Calculated properties

| formula | symmetry | functional | density of states within about 0.4 eV of the Fermi energy [states/eV per atom] |
|---|---|---|---|
| TaSi<sub>2</sub>C<sub>3</sub> | P3m1 | DFT (PBE) | 0.315 |